Calculated properties

r²SCAN gives TaFeRuGa [F-43m] a dE_g/dP of 0.7 meV/GPa, a computed dE_g/d ln V of -0.17 eV, a computed hydrostatic deformation potential of the lowest direct gap (dE/d ln V) of -0.27 eV and a bulk modulus −V(∂P/∂V) of 250 GPa.

r2SCAN+U predicts that MgNiTi2O6 [R3] has a dE_g/dP of -4.2 meV/GPa, a computed dE_g/d ln V of 0.79 eV, a computed hydrostatic deformation potential of the lowest direct gap (dE/d ln V) of 0.79 eV, a slope of ln(magnetic moment) vs. ln(volume) of 0.04 and a bulk modulus −V(∂P/∂V) of 188 GPa.

r2SCAN+rVV10 gives MgGeTe2 [#166] a dE_g/dP of -47.6 meV/GPa, a computed dE_g/d ln V of 2.52 eV, a computed hydrostatic deformation potential of the lowest direct gap (dE/d ln V) of -0.13 eV and a bulk modulus −V(∂P/∂V) of 53.0 GPa.

r²SCAN gives SnTaV3O12 [#161] a dE_g/dP of 10.6 meV/GPa, a computed dE_g/d ln V of -0.65 eV, a computed hydrostatic deformation potential of the lowest direct gap (dE/d ln V) of -1.98 eV and a bulk modulus −V(∂P/∂V) of 61.2 GPa.